Calculated properties

| Formula | System | Theory | Remark | 0 K thermochemical limit for the reaction [eV] |
|---|---|---|---|---|
| the gas-phase dissociative electron attachment e⁻ + SeHF → SeH⁻ + F | - | ωB97M-V//ωB97X-D3(BJ) | not checked against measurements | 1.19 |
| gas-phase dissociative ionization e⁻ + Al(NEtMe2) → Al + NEtMe2⁺ + 2 e⁻ | - | ωB97M-V//ωB97X-D3(BJ) | not checked against measurements | 8.19 |
| gas-phase dissociative ionization e⁻ + BCl(NEtMe) → B(NEtMe) + Cl⁺ + 2 e⁻ | - | CCSD(T)//ωB97X-D3(BJ) | not checked against measurements | 16.54 |
| gas-phase dissociative ionization e⁻ + AlBr3(NHMe2) → AlBr3 + HNMe2⁺ + 2 e⁻ | - | B2GP-PLYP-D3(BJ)//ωB97X-D3(BJ) | not checked against measurements | 10.04 |
| gas-phase dissociative ionization e⁻ + Ni(CO)3(PMe3) → Ni(CO)3 + PMe3⁺ + 2 e⁻ | - | PBE0-D3(BJ)//ωB97X-D3(BJ) | not checked against measurements | 9.04 |
| gas-phase dissociative electron attachment e⁻ + GaMe(SH) → GaMe + SH⁻ | - | CCSD(T)//ωB97X-D3(BJ) | not checked against measurements | -0.27 |
| the gas-phase dissociative ionization e⁻ + NiBr2 → NiBr + Br⁺ + 2 e⁻ | - | CCSD(T)//ωB97X-D3(BJ) | not checked against measurements | 14.86 |
| gas-phase ion-pair formation e⁻ + GeMe3Et → GeMe2Et⁺ + CH3⁻ + e⁻ | - | r2SCAN-D4//ωB97X-D3(BJ) | not checked against measurements | 9.57 |
| the gas-phase dissociative electron attachment e⁻ + SiHFI → SiFI⁻ + H | - | r2SCAN-D4//ωB97X-D3(BJ) | not checked against measurements | 0.83 |
| the gas-phase dissociative electron attachment e⁻ + ZrFCl → ZrF + Cl⁻ | - | B2GP-PLYP-D3(BJ)//ωB97X-D3(BJ) | not checked against measurements; a ground state's spin is unsure; spin-contaminated | 1.70 |
| the gas-phase dissociative ionization e⁻ + RhCp(SMe2) → RhCp + Me2S⁺ + 2 e⁻ | - | ωB97M-V//ωB97X-D3(BJ) | not checked against measurements; a ground state's spin is unsure | 9.78 |
| gas-phase ion-pair formation e⁻ + SiMe(CF3) → SiMe⁺ + CF3⁻ + e⁻ | - | B2GP-PLYP-D3(BJ)//ωB97X-D3(BJ) | not checked against measurements | 8.34 |
| gas-phase dissociative ionization e⁻ + SiCl2(OMe) → SiCl(OMe) + Cl⁺ + 2 e⁻ | - | PBE0-D3(BJ)//ωB97X-D3(BJ) | not checked against measurements | 15.82 |
| dissociative electron capture by Sn(SH) in the gas phase to form Sn⁻ and SH | - | r2SCAN-D4//ωB97X-D3(BJ) | not checked against measurements | 1.69 |
| gas-phase dissociative ionization e⁻ + In(dmae) → In + dmae⁺ (rearranged) + 2 e⁻ | dmae: 2-dimethylaminoethoxo | ωB97M-V//ωB97X-D3(BJ) | not checked against measurements | 8.63 |
| gas-phase dissociative electron attachment e⁻ + GeH2(SMe2) → GeH(SMe2)⁻ (as loosely held pieces) + H | - | PBE0-D3(BJ)//ωB97X-D3(BJ) | not checked against measurements | 2.39 |
| gas-phase electron-impact dissociative ionization SiCl2(OH) + e⁻ → Cl⁺ + SiCl(OH) + 2e⁻ | - | B2GP-PLYP-D3(BJ)//ωB97X-D3(BJ) | not checked against measurements | 15.59 |
| gas-phase electron-impact dissociative ionization TeO(OH) + e⁻ → O⁺ + Te(OH) + 2e⁻ | - | CCSD(T)//ωB97X-D3(BJ) | not checked against measurements | 17.36 |
| electron-induced heterolytic cleavage SiF2I → SiF2⁺ + I⁻ in the gas phase | - | B2GP-PLYP-D3(BJ)//ωB97X-D3(BJ) | not checked against measurements | 8.92 |
| gas-phase dissociative electron attachment e⁻ + (SiMeCl2)2 → CH3SiClSiCl2CH3 + Cl⁻ | parent molecule: 1,1,2,2-tetrachloro-1,2-dimethyldisilane | ωB97M-V//ωB97X-D3(BJ) | not checked against measurements | 1.20 |
| fragmentation of gaseous Hf(SH)4 into Hf(SH)3 and SH⁻ upon electron capture | - | PBE0-D3(BJ)//ωB97X-D3(BJ) | not checked against measurements | 1.92 |
| the gas-phase dissociative electron attachment e⁻ + MoCp2Br → MoCp2⁻ + Br | - | B2GP-PLYP-D3(BJ)//ωB97X-D3(BJ) | not checked against measurements | 2.39 |
| gas-phase dissociative ionization e⁻ + Si(NMe2)(OMe)3 → Si(OMe)3 + NMe2⁺ + 2 e⁻ | - | PBE0-D3(BJ)//ωB97X-D3(BJ) | not checked against measurements; a ground state's spin is unsure; the ion is taken intact, though it has a lower isomer | 12.84 |
| gas-phase dissociative ionization e⁻ + InHEt2 → InHEt + C2H5⁺ + 2 e⁻ | - | ωB97M-V//ωB97X-D3(BJ) | not checked against measurements | 10.47 |